Computed values

[DFT-r2SCAN] an O vacancy with added SH near the interface of amorphous SiO2 on amorphous InGaZnO4, 1.3 Å into the amorphous InGaZnO4 from interface 1 (remark: one site in one model; shallow levels aren't counted; the passivant doesn't stay bonded at the defect; includes a wider rearrangement of the stack): stable charge with the Fermi level at the VBM of amorphous InGaZnO4 = 5 e, stable charge with the Fermi level at the CBM of amorphous InGaZnO4 = 1 e